compound; system; theory; remark; vertical level above valence band of β-Ga2O3 (charge 0 to +1) [eV]; reorganisation energy released in charge state +1 after vertical charge transition from 0 [eV]; ΔQ = (Σ m_i ΔR_i²)^½ between charge states +1 and 0 [amu^½ Å]
O monovacancy close to the am-Al2O3/beta-Ga2O3(-201) heterointerface; 4.4 Å deep in the a-Al2O3 layer measured from interface 2, bonded to 3 Al; HSE06; "one site in one model; one charge is only metastable; this method missed its lab check"; 3.08; 1.51; 2.9